DFT results

* SrMgCdSi2 (P42/mmc, #131): PET-OMat-S (machine-learned potential) (remark: without LO-TO splitting) maximum zone-center phonon frequency (no LO-TO splitting) 385 cm⁻¹
* GaAs3Sb4Se4Te8 (Pm, #6): PET-OMAD-S+D3(BJ) (machine-learned potential) (remark: without LO-TO splitting) maximum zone-center phonon frequency (no LO-TO splitting) 203 cm⁻¹